Computed values

According to r2SCAN + Boltzmann transport with electron-phonon scattering, C49-titanium disilicide (lattice constants a < c < b) (remark: this method missed its lab check) has a ρ_ph along the a axis at 295 K of 13.8 μΩ-cm, a b-axis phonon-limited resistivity at 295 K of 36.8 μΩ-cm, a phonon-limited electrical resistivity along c at 295 K of 13.0 μΩ-cm, a phonon-limited resistivity 3/Tr(σ) at 295 K of 17.0 μΩ-cm and an electron mean free path at 295 K, ρλ/ρ_ph of 13.0 nm.
At the r2SCAN + Boltzmann transport with electron-phonon scattering level, LiRuIn2 (Fm-3m) (remark: this method missed its lab check) shows an electron-phonon resistivity ρ_e-ph at T = 295 K of 11.3 μΩ-cm and an electron mean free path at 295 K, ρλ/ρ_ph of 8.79 nm.